Crystal & Symmetry & System & Functional & Result & lab value \\
\hline
trigonal MoCs$_2$F$_6$ & P-3m1 & - & r²SCAN+U & density 4.61 g/cm³; energy above competing phases -61 meV/atom & - \\
tetragonal Zn$_3$Sr$_2$As$_2$O$_2$ & I4/mmm & - & r2SCAN & density 5.81 g/cm³; energy above competing phases -4 meV/atom; cohesive energy 3.65 eV/atom & - \\
RbIrS2 & R-3m & - & r2SCAN & density 6.73 g/cm³; energy above competing phases -26 meV/atom; cohesive energy 4.28 eV/atom & - \\
tetragonal SiAs$_4$Se$_8$ & P-4 & - & r²SCAN+rVV10 & density 4.43 g/cm³; energy above competing phases 40 meV/atom; cohesive energy 3.16 eV/atom & - \\
orthorhombic PdSe$_2$I & Pmma & - & optB86b-vdW & density 6.61 g/cm³; energy above competing phases 26 meV/atom; states at Fermi level 0.32 per eV per atom & - \\
hexagonal RhPm$_2$Si$_3$ & P6/mmm & - & r2SCAN & density 6.50 g/cm³; energy above competing phases -32 meV/atom; states at Fermi level 0.39 per eV per atom & - \\
tetragonal ZnPdTi$_4$ & P4/mmm & - & r2SCAN & density 6.29 g/cm³; energy above competing phases -5 meV/atom; cohesive energy 4.37 eV/atom; states at Fermi level 0.70 per eV per atom & - \\
triclinic Sn$_2$Al$_3$Fe$_3$ & P-1 & - & r2SCAN & density 6.48 g/cm³; energy above competing phases 244 meV/atom; cohesive energy 3.85 eV/atom; states at Fermi level 0.34 per eV per atom & - \\
SbTeBr & P3m1 & - & r²SCAN+rVV10 & density 5.50 g/cm³; energy above competing phases -26 meV/atom; cohesive energy 2.65 eV/atom & - \\
Ruddlesden-Popper Fe$_2$Sr$_3$O$_6$ & - & - & r²SCAN+U & density 5.14 g/cm³; energy above competing phases -19 meV/atom & - \\
triclinic scandium thiophosphate & P-1 & - & r²SCAN+rVV10 & density 2.57 g/cm³; energy above competing phases -49 meV/atom; cohesive energy 4.44 eV/atom & - \\
monoclinic In$_2$CoLa$_6$ & C2/m & - & r2SCAN & density 6.51 g/cm³; energy above competing phases 15 meV/atom; cohesive energy 4.04 eV/atom; states at Fermi level 0.92 per eV per atom & - \\
zinkosite (zinc sulfate) & - & - & r2SCAN & density 3.91 g/cm³; energy above competing phases -50 meV/atom; cohesive energy 4.20 eV/atom & density 3.8 g/cm³, cohesive energy 2389 kJ/mol (standard enthalpy of atomisation at 298 K) \\
Mg5TeSe4 & Immm & - & r2SCAN & density 4.33 g/cm³; energy above competing phases 47 meV/atom; cohesive energy 3.44 eV/atom & - \\
tetragonal cupric oxide & P4$_2$/mmc & - & r2SCAN & density 6.14 g/cm³; energy above competing phases 9 meV/atom; cohesive energy 4.13 eV/atom & CuO (monoclinic, C2/c): cohesive energy 3.8272 eV per atom (0 K); CuO (tenorite, C2/c): density 6.509 g/cm³ (299 K, X-ray density) \\
double perovskite strontium copper tellurate & - & - & r²SCAN+U+rVV10 & density 6.18 g/cm³; energy above competing phases -26 meV/atom & - \\
tetragonal Ta$_3$K$_4$O$_{10}$ & I4/mmm & - & r2SCAN & density 6.01 g/cm³; energy above competing phases 41 meV/atom; cohesive energy 5.97 eV/atom; states at Fermi level 0.24 per eV per atom & - \\
trigonal Zr$_9$O$_2$N$_4$ & P-3c1 & - & r2SCAN & density 6.97 g/cm³; energy above competing phases 29 meV/atom; cohesive energy 6.90 eV/atom; states at Fermi level 0.37 per eV per atom & - \\
hexagonal Ga$_2$Mg & P6$_3$/mmc & - & r2SCAN & density 4.93 g/cm³; energy above competing phases -4 meV/atom; cohesive energy 2.61 eV/atom; states at Fermi level 0.23 per eV per atom & - \\
tetragonal Ce$_2$Ca$_2$H$_9$ & I4/mmm & - & r2SCAN & density 3.76 g/cm³; energy above competing phases 20 meV/atom; cohesive energy 3.20 eV/atom; states at Fermi level 0.13 per eV per atom & - \\
half-Heusler BiCuMg & F-43m & - & r2SCAN & density 7.66 g/cm³; energy above competing phases 29 meV/atom; cohesive energy 2.78 eV/atom; states at Fermi level 0.15 per eV per atom & - \\
monoclinic V$_4$BaO$_9$ & P2/c & - & r²SCAN+U & density 4.79 g/cm³; energy above competing phases 7 meV/atom & - \\
BaY2NiO5 & Immm & - & r²SCAN+U & density 6.11 g/cm³; energy above competing phases 9 meV/atom & - \\
cubic RhMnTi$_2$ & Fm-3m & - & r2SCAN & density 7.62 g/cm³; energy above competing phases 52 meV/atom; cohesive energy 5.04 eV/atom; states at Fermi level 0.24 per eV per atom & - \\
CuAu-type BiNa & - & - & r²SCAN+rVV10 & density 6.97 g/cm³; energy above competing phases -51 meV/atom; cohesive energy 2.23 eV/atom; states at Fermi level 0.32 per eV per atom & density 6.65 g/cm³ (X-ray) \\
tetragonal ordered In$_{0.5}$Al$_{0.5}$Sb & P-4m2 & - & r²SCAN+rVV10 & density 5.04 g/cm³; energy above competing phases 8 meV/atom; cohesive energy 3.21 eV/atom & - \\
trigonal Al$_2$Ni$_3$Fe & P-3m1 & - & r2SCAN & density 6.80 g/cm³; energy above competing phases 25 meV/atom; cohesive energy 4.77 eV/atom; states at Fermi level 0.62 per eV per atom & - \\
NbFeAl & Amm2 & - & r2SCAN & density 6.70 g/cm³; energy above competing phases 3 meV/atom; cohesive energy 5.20 eV/atom; states at Fermi level 0.57 per eV per atom & - \\
cubic FeAcO$_3$ & Pm-3m & - & r²SCAN+U & density 8.71 g/cm³; energy above competing phases 11 meV/atom & - \\
monoclinic MgLaCaSbO$_6$ & P2$_1$ & NM calculation & r2SCAN & density 5.67 g/cm³; cohesive energy 5.58 eV/atom & - \\
orthorhombic BiSrO$_2$Cl & Cmcm & - & r2SCAN & density 6.03 g/cm³; energy above competing phases -52 meV/atom; cohesive energy 4.44 eV/atom & - \\
cubic BiIrZr & F-43m & - & r²SCAN+rVV10 & density 12.35 g/cm³; energy above competing phases -143 meV/atom; cohesive energy 6.15 eV/atom & - \\